Crystal  Space group  Theory  Average volume per atom [Å³/atom]
TiTaNb5N7  Cm  PBE  10.7
YZnTlC2  P-4m2  SevenNet-0 (machine-learned potential)  17.7